Computed values

Q: What does RPBE//r²SCAN+rVV10 give for the reaction O(surface) + 2 HF(g) → 2 F(surface) + H2O(g) on initially bare wurtzite ZnO(10-10) with 6.0 O/nm² each replaced by 2 F (cell area 1.34 nm²) (remark: not checked against measurements)?
A: The mean ΔE_rxn from zero up to this coverage is -1.49 eV and the coverage-averaged reaction energy, 4.5 nm⁻² → this coverage is -2.27 eV.

Q: What does harmonic transition-state theory on RPBE//rev-vdW-DF2 give for the bond-breaking step Al(CH3CH(CH2)CH3)Cl2_ads → Al(CH3CH(CH2)CH3)Cl_ads + Cl_ads on the Al/Ir-terminated IrAl(110) slab (remark: the saddle has no imaginary mode on a rigid slab)?
A: The decadic logarithm of the forward rate coefficient in s⁻¹ at 200 °C is 10.1, the decadic logarithm of the forward rate coefficient in s⁻¹ at 300 °C is 10.6, the decadic logarithm of the forward rate coefficient in s⁻¹ at 400 °C is 10.9, the log10 of the reverse rate constant in s⁻¹ at 300 °C, per site at unit coverages is 10.1 and the log10 of the reactive sticking coefficient at 300 °C is -1.3.

Q: What does RPBE//rev-vdW-DF2 give for cyclo-[C(C(C)(CH3))CCHC(CH3)(O)CHCH] on Ru(10-11) (remark: the same calculation in rev-vdW-DF2 missed its lab check)?
A: The ΔE_f (vs. CH4(g), H2O(g), H2(g)) is 11.81 eV.

Q: What does HSE06 on r²SCAN geometries give for a Ga atom (bonded to 4 O at 1.82 to 1.86 Å) in amorphous indium gallium zinc oxide with an atomic ratio of In:Ga:Zn = 1:2:1 (melt-quench model no. 3, without defects) (remark: such values missed their lab check; a learned potential made the glass; the sign means little, as η is near 1)?
A: The ⁷¹Ga quadrupole coupling constant (C_Q) is -10.1 MHz.

Q: What does harmonic transition-state theory on rev-vdW-DF2 give for the reaction C2H2* → 2 CH* on Al-terminated γ-TiAl(110) (remark: this method missed its lab check on barriers)?
A: The decadic logarithm of the forward rate coefficient in s⁻¹ at 200 °C is 10.6, the decadic logarithm of the forward rate coefficient in s⁻¹ at 300 °C is 11.1, the decadic logarithm of the forward rate coefficient in s⁻¹ at 400 °C is 11.5, the log10 of the reverse rate constant in s⁻¹ at 300 °C, per site at unit coverages is 5.8 and the log10 of the reactive sticking coefficient at 300 °C is 0.0.

Q: What does RPBE//rev-vdW-DF2 give for w-AlN (remark: not checked against measurements)?
A: The ΔH_f(298 K) from Al(s) and N2(g, 1 bar), harmonic approximation is -1.193 eV/atom.

Q: What does TASK give for Li2PdAl [F-43m, cubic] (remark: not checked against measurements)?
A: The G/A (ballistic) across (001) is 0.933 ×10¹⁵ S/m², the G/A (ballistic) across (110) is 0.883 ×10¹⁵ S/m², the G/A (ballistic) across (111) is 0.903 ×10¹⁵ S/m² and the mean ballistic G/A, averaged over all planes is 0.905 ×10¹⁵ S/m².

Q: What does RPA+rSE@PBEsol//r²SCAN+rVV10 give for SiCl4/a-Si3N4 (4.3 F nm⁻², 4.3 NH nm⁻²) (coverage 0.86 × 10¹⁴ cm⁻², molecular state) (remark: not checked against measurements; one small patch, and a learned potential made the glass; the surface is metastable, as it has a lower form)?
A: The ΔE_ads (negative means binding) is -0.42 eV.